Calculated properties

- Y2ScInF12 [I-42m]: r²SCAN (remark: doubtful: the cell and its end members may not have kept one structure) E_mix (ref. YScF6 and YInF6, both C2) -1.803 meV/atom